formula, space group, case, method, remark, result
AlCmO3, R-3c, -, r²SCAN, -, first moment of the normalized aluminum partial phonon density of states 432 cm⁻¹; mean vibrational frequency of the curium atoms 99 cm⁻¹; first moment of the normalized oxygen partial phonon density of states 446 cm⁻¹
γ0-lithium zinc silicate, -, T = 300 K, r²SCAN, -, phonon thermal conductivity along the a axis 10 W/m-K; lattice thermal conductivity along the b axis 8.6 W/m-K; c-axis lattice thermal conductivity 10 W/m-K
AlCu2InTe4, I-42m, T = 300 K, r2SCAN+rVV10, -, phonon frequency below which 50% of the heat is carried 29 cm⁻¹; phonon frequency below which 90% of the heat is carried 68 cm⁻¹
CFeO5, P1, -, r2SCAN+U+rVV10 and HSE06, signs depend on the cell's orientation, piezoelectric modulus d11 6.7 pC/N; piezoelectric modulus d12 -2.9 pC/N; piezoelectric modulus d13 -3.3 pC/N; piezoelectric modulus d14 -28.9 pC/N; piezoelectric modulus d15 -1.2 pC/N; piezoelectric modulus d16 25.2 pC/N
double perovskite NdO6Sr2Ta, -, p-type transport, r2SCAN + SOC, "The holes are so heavy that they may hop rather than move in bands, which the calculation assumes", peak thermoelectric power factor per relaxation time at 300 K 15 ×10¹⁰ W/(m K² s); peak thermoelectric power factor per relaxation time at 600 K 18 ×10¹⁰ W/(m K² s); peak thermoelectric power factor per relaxation time at 900 K 19 ×10¹⁰ W/(m K² s)
pentatungsten trisilicide, I4/mcm, T = 300 K, r²SCAN, -, cubic-to-harmonic force ratio in percent at classical thermal displacements 11; four-phonon percentage of the total scattering rate of heat-carrying phonons 5; percentage contribution of tunneling to thermal conductivity 3
CaCu2F8Sr, I-4, -, r2SCAN and HSE06, -, elastic constant C11 138 GPa; elastic constant C12 90.1 GPa; elastic constant C13 54.0 GPa; elastic constant C33 72.5 GPa; elastic constant C44 25.0 GPa; elastic constant C66 51.0 GPa
double perovskite Ba2NbO6Sc, -, -, r²SCAN, -, vibrational free energy F_vib at T = 50 K 56 meV per atom; vibrational free energy F_vib at T = 100 K 54 meV per atom; vibrational free energy F_vib at T = 200 K 42 meV per atom; vibrational free energy F_vib at T = 298 K 22 meV per atom; vibrational free energy F_vib at T = 600 K -77 meV per atom; vibrational free energy F_vib at T = 1000 K -265 meV per atom